When an O atom (bonded to 2 In and 1 Ga; 3.38 Å from the defect) at an O vacancy holding one H (charge -1; as H on metal; the missing O was bonded to 1 In, 1 Ga and 1 Zn; nearest metals In at 1.6 Å, Ga at 1.7 Å, Zn at 2.5 Å, Zn at 2.7 Å and Ga at 3.7 Å) in a-InGaZnO4 is calculated with r²SCAN (remark: not checked against measurements; a learned potential made the glass; metals trap two of the electrons, and in HSE06 such forms are almost never as stable as charge +1; without the cell's charged background, about 0.2 eV higher per unit of positive charge; with the core hole its sign may differ), the initial-state contribution to the O 1s binding energy shift from the average over O atoms in the defect-free film is -0.05 eV and the initial-state O 1s core-level binding energy shift relative to the same atom in the defect-free structure is -0.31 eV.